Calculated properties

Calculations on the chalcopyrite LiAlTe2(102) surface with DFT (r2SCAN) yield a γ_surf of 0.42 J/m2.

Calculations on the (01-12) surface of LuBiO3 in R3c with r2SCAN+rVV10 yield a γ_surf of 0.93 J/m2.

With DFT (r2SCAN), we obtain for the (121) surface of Sc3AuO in Imma a γ_surf of 1.61 J/m2.

Calculations on the MnPd4Au3(110) surface in I4/mmm with DFT (r2SCAN) yield a γ_surf of 1.44 J/m2.

With DFT (r2SCAN), we obtain for the Ga2Te3(110) surface in Cc (remark: may be polar) a γ_surf of 0.41 J/m2.

With r2SCAN+rVV10, we obtain for the Ti2ZnN(130) surface in Cmcm a γ_surf of 2.31 J/m2.

With DFT (r2SCAN), we obtain for the TiMoAs2(111) surface in Pmc21 a γ_surf of 1.55 J/m2.

Calculations on the Pt7Cu(211) surface in Fm-3m with DFT (r2SCAN) yield a γ_surf of 1.98 J/m2.

Calculations on the SrGa4Se7(100) surface in Pmn21 with r2SCAN+rVV10 yield a γ_surf of 0.56 J/m2.

Calculations on the YNi5B2(121) surface in Immm (non-spin-polarized) with DFT (r2SCAN) yield a γ_surf of 2.03 J/m2.

Calculations on the Bi2CuFeO6(02-21) surface in R3 with r2SCAN+U yield a γ_surf of 0.94 J/m2.

With r2SCAN+rVV10, we obtain for the B6As(0001) surface in R-3m (remark: may be polar) a γ_surf of 3.10 J/m2.